Simulation summary

With ωB97M-V/SMD//B3LYP-D4 with 12 explicit outer waters and a learned potential's vibrations, we obtain for the aqueous conversion of [Cu(NH2OH)2(H2O)4]²⁺ (octahedral, doublet, ligand bound by 1 O on N and 1 amine N, protonated at O on N and amine N) to [Cu(NH2OH)2(H2O)4]²⁺ (octahedral, doublet, ligand bound by 2 amine N, protonated at O on N ×2) (ligand, in any protonation state: hydroxylamine) (remark: not checked against measurements; unsure by about 10 kJ/mol) a standard Gibbs free energy change at 25 °C of 3.0 kJ/mol.

With GGA-PBEsol, we obtain for the band of the twist of SiH2 bonded to Cl and Ge (one mode per cell) at the reacting site after the step SiH2Cl2(g) → SiH2Cl* + Cl* (at the two atoms of one dimer (bare Si and bare Ge)) on otherwise H-terminated Si(001)-2×1 (2.4 nm² surface cell) (remark: not checked against measurements; the product may have lower forms; rough, from few k-points) a per-cell infrared absorption intensity summed over x and y in the surface plane of 12 km/mol.

With rev-vdW-DF2, we obtain for Si on B's site in free-standing monolayer h-BN (remark: such values missed their lab check) a (0/+) donor level above the valence band of 0.89 eV, a (+1/0) charge transition level relative to the vacuum level of -5.09 eV, a (-/0) acceptor level above the valence band of 3.38 eV and a (0/-1) charge transition level relative to the vacuum level of -2.59 eV.

Calculations on N on O's site in ZrSiO4 (space group I41/amd) (charge 0, spin 1/2, about Cs symmetry, nucleus: N with 1 Si at 1.71 Å and 2 Zr at 2.19 to 2.28 Å, part of the defect and with the most spin) with HSE yield a ¹⁴N A-tensor eigenvalue of smallest magnitude of -16.0 MHz, a ¹⁴N principal hyperfine coupling constant (middle by magnitude) of -17.6 MHz, a largest-magnitude principal component of the nitrogen-14 hyperfine interaction of 98.4 MHz and a core-polarization contribution to the ¹⁴N isotropic hyperfine coupling constant of -38.4 MHz.